First-principles data

A neutral Se vacancy (site 3 of 4) in Hf3Sn2S2Se8 [P-3m1] (45-atom cell, from the pure elements) was studied in r2SCAN+D3(BJ), where its formation enthalpy equals 4.0 eV.
Within PET-OMAD-S (machine-learned potential), neutral antisite Ge on the Ca sublattice in monoclinic BaCaGeS4 [P2_1/m, No. 11] (56-atom cell, from the pure elements) is found to have a formation enthalpy of 4.1 eV.
Within r²SCAN, the neutral V<sub>Ga</sub> defect in GaPd<sub>2</sub>LaMg [I-4m2, no. 119] (vs. pure elements, 25 atoms/cell) is found to have a formation enthalpy of 1.5 eV.
Within HSE, the neutral V<sub>Sc</sub> defect (next to 2 As, 3 Bi and 1 Sb) in Sc<sub>4</sub>AsSbBi<sub>2</sub> [P2/m, no. 10] (vs. pure elements, 32 atoms/cell) (remark: doubtful: it includes the strain energy of another functional's geometry) is found to have a formation enthalpy of 3.8 eV.
Within HSE, the neutral V<sub>Ba</sub> defect (site 1 of 2) in Sn<sub>2</sub>AlBa<sub>3</sub>O<sub>9</sub> [P-3m1, no. 164] (vs. pure elements, 30 atoms/cell) (remark: doubtful: it includes the strain energy of another functional's geometry) is found to have a formation enthalpy of 11.2 eV.
The neutral Te<sub>Pd</sub> defect (site 3 of 5) in Pd<sub>14</sub>CrTe [P4/mmm, no. 123] (vs. pure elements, 32 atoms/cell) was studied in r²SCAN, where its formation enthalpy equals -1.1 eV.
Within PET-OMat-S (machine-learned potential), the neutral V<sub>Cu</sub> defect (7-fold site) in Cu<sub>8</sub>AgSe<sub>6</sub> [R-3, no. 148] (vs. pure elements, 30 atoms/cell) is found to have a formation enthalpy of 0.1 eV.
Within GGA-PBEsol, the neutral Ni<sub>Au</sub> defect in Sn<sub>2</sub>AuNi<sub>2</sub> [P3m1, no. 156] (vs. pure elements, 30 atoms/cell) is found to have a formation enthalpy of 0.1 eV.
Within PET-OMAD-S (machine-learned potential), the neutral V<sub>Ge</sub> defect in Al<sub>5</sub>Ge [Cmmm, no. 65] (Ge-rich case, periodic cell with 36 atoms) is found to have a formation enthalpy of 0.5 eV.
Within MS0, the neutral In<sub>Sb</sub> defect (site 1 of 3) in Al<sub>4</sub>In<sub>3</sub>As<sub>4</sub>Sb<sub>3</sub> [Cm, no. 8] (vs. pure elements, 42 atoms/cell) (remark: doubtful: it includes the strain energy of another functional's geometry) is found to have a formation enthalpy of 2.1 eV.
Within DFT-LDA, a neutral Br vacancy in La5Sn3Br [P63/mcm] (36-atom cell, from the pure elements) (remark: doubtful: it includes the strain energy of another functional's geometry) is found to have a formation enthalpy of 4.1 eV.
A neutral Au-on-Zn antisite (site 4 of 7) in Au3Zn13 [Amm2] (32-atom cell, Au-rich) was studied in PET-OMat-S (machine-learned potential), where its formation enthalpy equals -0.6 eV.
Within GGA-PBEsol, the neutral V<sub>Rh</sub> defect (next to 4 Co and 8 Rh) in CoRh<sub>4</sub>Fe [Pmmm, no. 47] (vs. pure elements, 48 atoms/cell) (remark: doubtful) is found to have a formation enthalpy of 2.0 eV.
Within r²SCAN, the neutral V<sub>Au</sub> defect (site 2 of 3) in SnGa<sub>3</sub>Au<sub>4</sub>Ca<sub>2</sub> [P-4m2, no. 115] (vs. pure elements, 30 atoms/cell) is found to have a formation enthalpy of 1.1 eV.
Within r²SCAN, the neutral V<sub>Ca</sub> defect in Rh<sub>2</sub>CaGe<sub>2</sub> [I4/mmm, no. 139] (vs. pure elements, 25 atoms/cell) is found to have a formation enthalpy of 3.3 eV.
The neutral Cu<sub>i</sub> defect in CuCa<sub>2</sub>SrF<sub>8</sub> [P-1, no. 2] (vs. pure elements, 36 atoms/cell) was studied in HSE (remark: doubtful: it includes the strain energy of another functional's geometry), where its formation enthalpy equals 2.6 eV.